## nowackiite (Cu6Zn3As4S12)
r2SCAN shifted to the HSE06 gap results
calculated optical absorption onset relative to Eg: 0.12 eV
threshold energy for direct absorption of 10 per micrometer: 2.04 eV
α_dir(589 nm): 11 per μm
photovoltaic efficiency limit of a 0.5 μm film from direct optical transitions: 25.3 %

## CrRu6Ga5 (Cmmm)
DFT (r2SCAN) results
average volume of chromium atoms by Bader partitioning: 9.6 Å3
average volume of ruthenium atoms by Bader partitioning: 16.3 Å3
average volume of gallium atoms by Bader partitioning: 10.9 Å3

## Hf4AlSnN2 (P-6m2), 119Sn Mössbauer parameters
DFT (r2SCAN) results
chemical isomer shift of tin relative to SnO2 or CaSnO3: 1.90 mm/s
electric quadrupole splitting at the tin nucleus: 1.99 mm/s
zz component of the Sn electric-field-gradient tensor in its principal axis system: -24.0 ×10²¹ V/m²
asymmetry parameter η of the Sn EFG tensor: 0.00

## MoFeSn (F-43m)
DFT (r2SCAN) results
compression modulus: 188 GPa